Calculated properties

r²SCAN-D4//rev-vdW-DF2 gives the sublimation 1/2 Zn2(C6H10NS2)4(s) → ZnC12H20N2S4(g) (C6H10NS2 has SMILES S=C([S-])N1CCCCC1) (molecular crystal, space group P-1, 1 formula unit per primitive cell) (remark: the same calculation in rev-vdW-DF2 missed its lab check on differences between like compounds) a static energy of sublimation ΔE_sub, phonons and molecular vibrations excluded of 156.0 kJ/mol and a heat of sublimation at 298 K (approximated as static energy − 2RT) of 151.0 kJ/mol. ωB97M-V//r²SCAN+rVV10 gives the reaction Al* + F* + H2(g) → AlH* + HF(g) at a top Al atom (originally bonded to 3 O and 3 F) on fluorinated α-Al2O3(0001) with 15.3×10¹⁴ F/cm² (1.37 nm² cell) (remark: not checked against measurements) a reaction energy for uptake of the ligand of 2.11 eV.